{"compound": "francium potassium hydride (FrK2H3)", "space_group": "P-3m1, #164", "system": "(11-20) facet, film 8.3 angstroms in thickness", "method": "r²SCAN", "CBM depth below vacuum [eV]": 0.58}
{"compound": "intermetallic Ba2Au3Cu", "space_group": "Fmmm, #69", "system": "neutral barium vacancy defect (next to 10 Au and 2 Cu), supercell size: 36 atoms", "method": "GGA-PBEsol", "DOS within ~0.4 eV of EF [states/eV per atom]": 0.337}
{"compound": "Ag2HgSiOTe2Se", "space_group": "Cm", "method": "GGA-PBEsol", "energy relative to the composition-weighted average of Ag2HgSiOTe3 and Ag2HgSiOSe3 in their Cm forms [meV/atom]": 2.531}
{"compound": "aluminum telluride (Al2Te5)", "space_group": "C2/m, #12", "system": "2D sheet, 3-layer", "method": "HSE06+D3", "theoretical smallest direct gap [eV]": 1.853}
{"compound": "LiO2", "space_group": "Pa-3", "system": "(001) surface, 9.6 Å film", "method": "rev-vdW-DF2", "ionisation energy [eV]": 4.96}
{"compound": "LaVO3 (lanthanum vanadium trioxide)", "space_group": "Pnma, #62", "method": "GGA-PBEsol", "remark": "not the ground state", "DOS within ~0.4 eV of EF [states/eV per atom]": 0.498, "degree of spin polarisation around EF [%]": 84.00, "maximum local spin moment [Bohr magnetons]": 1.493, "measured": "ordered moment = 1.2 μB (for V)"}
{"compound": "indium gallium arsenide (In3Ga2As5)", "space_group": "C2, #5", "system": "(100) facet, film 18.7 angstroms in thickness", "method": "HSE", "CBM depth below vacuum [eV]": 3.39}
{"compound": "intermetallic AgCuAl2", "space_group": "P3m1, #156", "system": "indium replacing aluminum (next to 3 Ag and 9 Al), 1 in every 18 substituted", "method": "HSE", "substitution energy [eV]": 0.65}
{"compound": "2H-niobium(IV) sulfide", "system": "rhenium replacing niobium, Re doping level: 25%", "method": "r²SCAN", "DOS within ~0.4 eV of EF [states/eV per atom]": 0.614}
{"compound": "vanadium molybdenum silicide (VMo4Si3)", "system": "thin (101)-oriented layer, thickness: approx. 11 Å, indexing: ordered cell", "method": "r²SCAN", "electron work function [eV]": 4.34}
{"compound": "YZrZn2", "space_group": "P4/mmm", "system": "(110) surface, 7.2 Å film", "method": "r²SCAN", "electron work function [eV]": 3.65}
{"compound": "(110) TaCs2F2Br4 surface", "space_group": "C2/m, #12", "system": "film 6.1 angstroms in thickness", "method": "WC", "electron work function [eV]": 3.39}
{"compound": "BaPt4Pd8", "space_group": "C2/m", "system": "neutral Pd interstitial, 26-atom cell", "method": "r²SCAN", "largest displacement of a host atom [Å]": 0.385}
{"compound": "Sc4P3S", "space_group": "Cmmm", "method": "PET-MAD-S 1.6 (machine-learned potential)", "K0 [GPa]": 93}
{"compound": "barium calcium lanthanum telluride (Ba2CaLaTe4)", "space_group": "P2/m, #10", "method": "PET-OMAD-S (machine-learned potential)", "average volume per atom [Å^3/atom]": 36.4}
{"compound": "magnesium indium nitride (Mg2InN)", "system": "thin (11-20)-oriented layer, thickness: approx. 8 Å, indexing: ordered cell", "method": "EV93", "remark": "doubtful", "DOS within ~0.2 eV of EF [states/eV per atom]": 0.298}